Cd4P6ICl in C2, no. 5, (010) in-plane biaxial strain of +0.8%
functional: DFT-PBE
electron band mass: 0.32 mₑ